DFT results

PBEsol+D3 gives K3ClBr2 in P3m1, trigonal (P3m1 order with 12% unlike pairs) (remark: doubtful: it includes the strain energy of another functional's geometry) a relative energy vs. the P-6m2 ordering with 38% heteroatomic pairs of 0.894 meV atom⁻¹.

PBEsol predicts that K3Cl2Br in P-6m2, hexagonal (P-6m2 order with 19% unlike pairs) (remark: doubtful: it includes the strain energy of another functional's geometry) has a relative energy vs. the P-6m2 ordering with 38% heteroatomic pairs of -1.426 meV atom⁻¹.